Within HSE06 ΔSCF on r2SCAN+rVV10 geometries, a C atom (in a molecule with no bond to the surface; bonded to 2 H and 2 C; one of 2 alike) of intact adsorbed 3-hexyne on amorphous SiO2 bearing 4.1 OH groups per square nanometer (coverage 0.69 per nm²) (remark: not checked against measurements; one small patch, and a learned potential made the glass; the surface is metastable, as it has a lower form) is found to have a core-level C 1s binding-energy shift (relative to C bonded to 2 H and 2 C in gaseous hexyne) of -0.14 eV.